formula	space group	system	functional	remark	binding energy of interstitial oxygen to the vacancy excluding ZPE (positive for attraction) [eV]	E_bind(O_i–vacancy) incl. ZPE (attraction positive) [eV]
TiC	Fm-3m	one O atom captured by the Ti monovacancy, 5 Ti and 2 C around the O atom, C of the host moved out of lattice position	DFT-r2SCAN	not checked against measurements; the lone vacancy reconstructs, with host C displaced off the lattice sites	3.98	3.97